Relaxed structures from a DFT study of Al on Y's site next to N on O's site in Y2O3 (Ia-3)

They can include metastable forms, forms that only their symmetry keeps from distorting, and reference structures, such as a clean host or a free molecule. Many lattices were held, and may come from another functional. Learned potentials proposed many of the starting structures, and made any amorphous part.

A supercell with the defect (1 Al, 1 N, 47 O and 31 Y atoms, net moment 1 μB), relaxed in r2SCAN:
80
Lattice="0 10.6089 0 0 0 -10.6089 -10.6089 0 0" pbc="T T T"
Y -5.321 0.025 -10.607
Y -5.302 5.314 -10.605
O -3.805 3.928 -9.562
O -9.11 6.672 -9.557
O -1.479 9.241 -9.597
O -6.81 1.38 -9.55
O -1.01 1.479 -9.251
O -9.549 3.767 -9.27
O -6.333 9.116 -9.25
O -4.254 6.804 -9.228
O -3.928 1.046 -9.116
O -6.685 4.243 -9.137
O -1.37 6.351 -9.123
O -9.222 9.581 -9.12
Y -5.301 2.65 -8.287
Y -10.598 7.967 -8.302
Y -8.29 5.303 -7.965
Y -2.984 5.306 -7.955
Y -7.612 10.606 -7.952
Y -2.295 10.606 -7.962
Y -10.598 2.638 -7.613
Y -5.302 7.958 -7.614
O -9.229 1.017 -6.815
O -1.37 4.255 -6.796
O -6.676 6.348 -6.792
O -3.948 9.581 -6.779
O -4.252 3.809 -6.681
O -9.553 6.827 -6.66
O -1.036 9.123 -6.678
O -6.341 1.483 -6.642
O -1.509 1.372 -6.35
O -9.104 3.943 -6.379
O -3.804 6.685 -6.348
O -6.826 9.223 -6.348
Y -7.999 2.317 -5.29
Y -2.658 2.988 -5.295
Y -5.299 5.292 -5.304
Y -0.003 5.309 -5.301
Y -7.93 7.619 -5.261
Y -2.642 8.31 -5.304
Y -5.354 10.58 -5.27
Y -10.598 0.06 -5.246
O -3.871 1.367 -4.25
O -6.808 3.915 -4.251
O -1.495 6.691 -4.261
O -9.752 1.744 -4.148
O -1.09 3.85 -3.914
O -6.33 6.772 -3.924
O -4.265 9.114 -3.914
N -8.795 9.476 -3.901
O -3.953 4.24 -3.798
O -9.231 6.387 -3.797
O -1.366 9.569 -3.802
O -6.835 0.99 -3.659
Y -5.336 2.644 -2.98
Y -0.006 7.965 -2.947
Y -2.326 5.304 -2.654
Al -7.986 0.032 -2.572
Y -3.004 0.004 -2.647
Y -7.614 5.305 -2.649
Y -10.583 2.628 -2.375
Y -5.346 7.98 -2.313
O -1.347 1.043 -1.509
O -9.223 4.216 -1.507
O -3.955 6.376 -1.503
O -6.795 9.69 -1.546
O -8.871 1.182 -1.376
O -4.252 1.506 -1.374
O -6.344 3.826 -1.371
O -1.068 6.782 -1.389
O -9.651 8.967 -1.277
O -6.805 6.705 -1.052
O -1.492 3.926 -1.047
O -3.858 9.243 -1.045
Y -10.564 10.57 -0.07
Y -2.627 2.309 0
Y -7.935 2.951 -0.047
Y -10.606 5.288 -0.009
Y -2.657 7.62 -0.007
Y -7.982 8.305 -0.009

A supercell with the defect (1 Al, 1 N, 47 O and 31 Y atoms, net moment 1 μB), relaxed in HSE06:
80
Lattice="0 10.6089 0 0 0 -10.6089 -10.6089 0 0" pbc="T T T"
Y -5.321 0.024 -10.606
Y -5.3 5.314 -10.605
O -3.809 3.927 -9.56
O -9.113 6.671 -9.554
O -1.477 9.237 -9.592
O -6.806 1.381 -9.548
O -9.548 3.768 -9.267
O -6.338 9.12 -9.25
O -1.017 1.477 -9.25
O -4.252 6.8 -9.228
O -3.928 1.046 -9.12
O -6.685 4.243 -9.139
O -1.372 6.351 -9.123
O -9.223 9.577 -9.121
Y -5.3 2.649 -8.289
Y -10.599 7.965 -8.302
Y -8.293 5.303 -7.964
Y -2.988 5.305 -7.955
Y -7.612 10.606 -7.952
Y -2.292 10.606 -7.962
Y -10.6 2.639 -7.612
Y -5.302 7.958 -7.613
O -9.23 1.021 -6.813
O -1.373 4.255 -6.792
O -6.676 6.349 -6.789
O -3.947 9.576 -6.777
O -4.252 3.81 -6.681
O -9.551 6.825 -6.661
O -1.039 9.127 -6.678
O -6.346 1.48 -6.644
O -1.51 1.374 -6.353
O -9.109 3.944 -6.38
O -3.807 6.684 -6.35
O -6.821 9.222 -6.351
Y -8.005 2.317 -5.289
Y -2.657 2.994 -5.295
Y -5.298 5.292 -5.303
Y -0.003 5.311 -5.301
Y -7.925 7.614 -5.264
Y -2.641 8.311 -5.304
Y -5.351 10.58 -5.276
Y -10.606 0.069 -5.247
O -1.492 6.692 -4.257
O -3.875 1.368 -4.25
O -9.762 1.75 -4.152
O -6.806 3.916 -4.25
O -1.089 3.857 -3.913
O -6.332 6.77 -3.924
O -4.263 9.116 -3.915
N -8.794 9.482 -3.911
O -3.95 4.241 -3.801
O -9.229 6.392 -3.799
O -1.366 9.565 -3.802
O -6.837 1 -3.663
Y -5.335 2.645 -2.982
Y -0.009 7.962 -2.943
Y -2.32 5.302 -2.653
Al -7.985 0.035 -2.572
Y -3.008 0.003 -2.648
Y -7.611 5.306 -2.649
Y -10.582 2.628 -2.375
Y -5.341 7.976 -2.312
O -1.348 1.044 -1.508
O -9.221 4.215 -1.504
O -3.95 6.375 -1.499
O -6.794 9.686 -1.547
O -8.872 1.184 -1.37
O -4.25 1.501 -1.376
O -6.345 3.829 -1.372
O -1.068 6.777 -1.387
O -9.651 8.967 -1.278
O -6.8 6.706 -1.053
O -1.487 3.924 -1.046
O -3.86 9.24 -1.047
Y -10.568 10.561 -0.071
Y -2.626 2.306 -0.001
Y -7.931 2.957 -0.044
Y -10.606 5.285 -0.007
Y -2.657 7.615 -0.005
Y -7.987 8.306 -0.011

A supercell with the defect (1 Al, 1 N, 47 O and 31 Y atoms, net moment 1 μB), relaxed in PBEsol:
80
Lattice="0 10.6089 0 0 0 -10.6089 -10.6089 0 0" pbc="T T T"
Y -5.319 0.025 -10.607
Y -5.301 5.313 -10.606
O -3.813 3.926 -9.56
O -9.118 6.676 -9.556
O -1.469 9.239 -9.596
O -6.8 1.382 -9.546
O -9.548 3.778 -9.264
O -1.014 1.475 -9.249
O -4.253 6.798 -9.227
O -6.337 9.123 -9.247
O -3.924 1.049 -9.123
O -6.688 4.241 -9.142
O -1.375 6.354 -9.129
O -9.221 9.576 -9.128
Y -5.301 2.65 -8.293
Y -10.6 7.966 -8.307
Y -8.298 5.304 -7.963
Y -2.993 5.306 -7.956
Y -7.608 10.608 -7.951
Y -2.288 10.607 -7.961
Y -10.6 2.639 -7.607
Y -5.303 7.957 -7.608
O -9.228 1.021 -6.809
O -1.376 4.253 -6.79
O -6.679 6.35 -6.786
O -3.946 9.578 -6.775
O -4.252 3.815 -6.682
O -9.553 6.817 -6.665
O -1.041 9.13 -6.683
O -6.345 1.477 -6.645
O -1.5 1.375 -6.352
O -9.114 3.939 -6.38
O -3.813 6.686 -6.351
O -6.818 9.221 -6.351
Y -8.001 2.312 -5.289
Y -2.658 2.995 -5.296
Y -5.301 5.293 -5.303
Y -0.004 5.309 -5.303
Y -7.932 7.616 -5.259
Y -2.643 8.316 -5.305
Y -5.353 10.58 -5.271
Y -10.597 0.06 -5.244
O -1.489 6.691 -4.26
O -3.875 1.369 -4.249
O -6.801 3.914 -4.248
O -9.746 1.736 -4.137
O -1.089 3.852 -3.915
O -6.335 6.769 -3.921
O -4.262 9.119 -3.914
N -8.82 9.459 -3.903
O -3.949 4.24 -3.805
O -9.229 6.384 -3.806
O -1.372 9.565 -3.811
O -6.833 0.993 -3.666
Y -5.335 2.643 -2.984
Y -0.004 7.965 -2.961
Y -2.317 5.304 -2.656
Al -8.01 0.019 -2.573
Y -3.01 0.003 -2.649
Y -7.608 5.305 -2.649
Y -10.582 2.629 -2.367
Y -5.341 7.977 -2.309
O -1.351 1.046 -1.503
O -9.221 4.215 -1.499
O -3.948 6.378 -1.496
O -6.788 9.68 -1.536
O -8.887 1.193 -1.358
O -4.248 1.498 -1.377
O -6.347 3.83 -1.373
O -1.063 6.784 -1.39
O -9.628 8.986 -1.299
O -6.796 6.704 -1.053
O -1.485 3.927 -1.049
O -3.859 9.24 -1.048
Y -10.568 10.571 -0.067
Y -2.627 2.304 -0.001
Y -7.933 2.961 -0.041
Y -10.606 5.288 -0.008
Y -2.657 7.614 -0.007
Y -7.976 8.308 -0.007

A supercell with the defect (1 Al, 1 N, 47 O and 31 Y atoms, net moment 1 μB), relaxed in RPBE:
80
Lattice="0 10.6089 0 0 0 -10.6089 -10.6089 0 0" pbc="T T T"
Y -5.301 5.312 -10.605
O -6.816 1.377 -9.552
O -3.8 3.93 -9.566
O -9.105 6.671 -9.564
O -1.48 9.246 -9.605
O -1.005 1.487 -9.255
O -9.555 3.759 -9.272
O -6.329 9.11 -9.253
O -4.259 6.81 -9.23
O -3.929 1.041 -9.111
O -6.684 4.247 -9.13
O -1.369 6.348 -9.115
O -9.224 9.584 -9.119
Y -5.302 2.649 -8.286
Y -10.599 7.967 -8.302
Y -8.29 5.304 -7.964
Y -2.986 5.306 -7.955
Y -7.612 10.607 -7.952
Y -2.293 10.606 -7.96
Y -10.599 2.637 -7.611
Y -5.303 7.957 -7.613
O -9.231 1.011 -6.82
O -1.37 4.258 -6.802
O -6.675 6.344 -6.799
O -3.951 9.587 -6.787
O -4.258 3.802 -6.677
O -9.56 6.835 -6.657
O -1.031 9.117 -6.677
O -6.336 1.49 -6.639
O -9.099 3.944 -6.374
O -1.512 1.368 -6.344
O -3.8 6.682 -6.343
O -6.835 9.227 -6.345
Y -7.997 2.315 -5.288
Y -2.658 2.986 -5.295
Y -5.301 5.293 -5.303
Y -0.004 5.309 -5.303
Y -7.937 7.625 -5.257
Y -2.643 8.31 -5.306
Y -5.356 10.579 -5.268
Y -10.589 0.05 -5.242
O -3.863 1.364 -4.256
O -6.815 3.919 -4.255
O -1.502 6.688 -4.267
O -9.746 1.734 -4.137
O -1.085 3.843 -3.917
O -6.329 6.782 -3.926
O -4.268 9.106 -3.917
N -8.807 9.464 -3.916
O -3.955 4.245 -3.79
O -9.234 6.38 -3.792
O -1.366 9.57 -3.797
O -6.831 0.988 -3.658
Y -5.337 2.642 -2.98
Y -0.004 7.966 -2.954
Y -2.325 5.305 -2.655
Al -8.009 0.016 -2.575
Y -3.002 0.004 -2.648
Y -7.615 5.305 -2.648
Y -10.583 2.629 -2.373
Y -5.344 7.979 -2.313
O -1.346 1.041 -1.515
O -9.226 4.222 -1.513
O -3.953 6.373 -1.508
O -6.784 9.683 -1.549
O -8.873 1.19 -1.358
O -4.253 1.512 -1.372
O -6.341 3.817 -1.368
O -1.057 6.796 -1.384
O -9.624 8.991 -1.304
O -1.498 3.932 -1.042
O -6.808 6.699 -1.046
O -3.847 9.246 -1.041
Y -10.562 10.578 -0.069
Y -5.319 0.025 0.001
Y -2.627 2.31 0.001
Y -7.938 2.949 -0.047
Y -10.606 5.287 -0.007
Y -2.657 7.622 -0.006
Y -7.975 8.305 -0.008
